Computed values

crystal	system	functional	result
first intermediate along the Si–N bond-breaking pathway for Si(OH)2F-NHSiH3 (SiN_x cluster model) + HF in water	3 further explicit waters, etchant at 1 mol/L, associative path; at this point: adduct	B3LYP-D4/C-PCM	Si(central)–N(leaving) bond length 1.724 Å
first transition state in the aqueous cleavage of the Si-N bond of Si(OH)3-NHBH2 (a cluster model of SiBN) by acid hydrolysis with H3O⁺	3 further explicit waters, etchant at 1 mol/L, associative path; at this point: Si-O forms	B3LYP-D4/C-PCM	Si(central)–N(leaving) bond length 1.853 Å; imaginary frequency magnitude 98 cm^-1; interatomic distance r(Si-O) for the developing bond 2.896 Å; attack angle relative to the bond to the leaving group 170 degrees
the reactant complex of the gas-phase reaction Si(CH3)3(N(CH3)2) + Si(OH)2(OSiH3)2 → Si(CH3)3(OSi(OH)(OSiH3)2) + HN(CH3)2	singlet; second reactant: a molecular model of a geminal silanol; surface modeled: silica	ωB97X-D3(BJ)	Si–N separation for the bond that undergoes scission in the reaction 1.77 Å; Si-N Mayer bond order (bond broken by the reaction) 0.92; H–O separation for the bond that undergoes scission in the reaction 1.00 Å; H-O Mayer bond order (bond broken by the reaction) 0.86; silicon–oxygen distance for the bond that the reaction forms 3.70 Å; Mayer bond order of the Si–O bond formed in the reaction 0.00
third intermediate in the aqueous cleavage of the Si-N bond of Si(NH2)3-NH2 (a cluster model of silicon nitride) by water (helped by NH3)	3 further explicit waters, etchant at 1 mol/L, associative path; at this point: adduct	B3LYP-D4/C-PCM	Si(central)–N(leaving) bond length 2.162 Å; d(Si–O) of the new bond 1.710 Å; angle between the newly bound group and the leaving group at the reaction center 179 degrees
the third transition state in the aqueous cleavage of the Si-N bond of Si(NH2)3-N(SiH3)2 (a cluster model of silicon nitride) by H2SO4	3 further explicit waters, etchant at 1 mol/L, its parts already together, associative path; at this point: H transfer	B3LYP-D4/C-PCM	Si(central)–N(leaving) bond length 1.744 Å; imaginary frequency magnitude 870 cm^-1
first transition structure in the reaction where H3PO4 cleaves the Si–N bond of Si(NH2)3–NHSiF3 (a molecular model of silicon nitride) in water	3 further explicit waters, etchant at 1 mol/L, associative path; at this point: Si-O forms	B3LYP-D4/C-PCM	Si(central)–N(leaving) bond length 1.736 Å; imaginary frequency magnitude 91 cm^-1; interatomic distance r(Si-O) for the developing bond 2.368 Å; attack angle relative to the bond to the leaving group 79 degrees
the fourth transition state in the aqueous cleavage of the Si-N bond of Si(OH)3-NH2 (a cluster model of silicon nitride) by F⁻	4 further explicit waters, etchant at 1 mol/L, associative path; at this point: Si-N breaks	B3LYP-D4/C-PCM	Si(central)–N(leaving) bond length 2.438 Å; imaginary frequency magnitude 158 cm^-1
first intermediate in the aqueous cleavage of the Si-N bond of Si(NH2)2(OH)-NHSiH3 (a cluster model of silicon nitride) by HF with H3O⁺	3 further explicit waters, etchant at 1 mol/L, its parts already together, associative path; at this point: adduct	B3LYP-D4/C-PCM	Si(central)–N(leaving) bond length 1.725 Å; d(Si–F) of the new bond 1.758 Å; angle between the newly bound group and the leaving group at the reaction center 91 degrees
transition state of the gas-phase reaction Si(CH3)2(N(CH3)2)2 + cyclo[NHSiH2NHSiH2] → Si(CH3)2(N(CH3)2)(NHSiH2NHSiH2N(CH3)2)	singlet path; second reactant: a molecular model of a silazane ring of two Si; surface modeled: silicon nitride	ωB97X-D3(BJ)	Si-N distance (shorter breaking bond) 2.26 Å; Si-N Mayer bond order (shorter breaking bond) 0.39; Si-N distance (longer breaking bond) 2.30 Å; Si-N Mayer bond order (longer breaking bond) 0.35; Si-N distance (shorter forming bond) 1.81 Å; Si-N Mayer bond order (shorter forming bond) 0.83
first transition state in the aqueous cleavage of the Si-N bond of Si(NH2)2-NH in the ring Si(NH2)2NH(SiH2NH)2 (a cluster model of silicon nitride) by F⁻	3 further explicit waters, etchant at 1 mol/L, associative path; at this point: Si-F forms	B3LYP-D4/C-PCM	Si(central)–N(leaving) bond length 1.788 Å; imaginary frequency magnitude 121 cm^-1; interatomic distance r(Si-F) for the developing bond 2.205 Å; attack angle relative to the bond to the leaving group 179 degrees
the first transition state in the aqueous cleavage of the Si-N bond of Si(OH)3-NHCH3 (a cluster model of SiCN) by HF	3 further explicit waters, etchant at 1 mol/L, associative path; at this point: Si-F forms	B3LYP-D4/C-PCM	Si(central)–N(leaving) bond length 1.870 Å; imaginary frequency magnitude 129 cm^-1; interatomic distance r(Si-F) for the developing bond 2.411 Å; attack angle relative to the bond to the leaving group 179 degrees
transition state in the aqueous cleavage of the Si-N bond of Si(OH)-NH at a corner of the cage Si4(NH)6, whose other corners bear H (a cluster model of silicon nitride) by HF2⁻	3 further explicit waters, etchant at 1 mol/L, direct path with no adduct; at this point: Si-F forms and Si-N breaks	B3LYP-D4/C-PCM	Si(central)–N(leaving) bond length 1.878 Å; imaginary frequency magnitude 31 cm^-1; interatomic distance r(Si-F) for the developing bond 2.785 Å; attack angle relative to the bond to the leaving group 174 degrees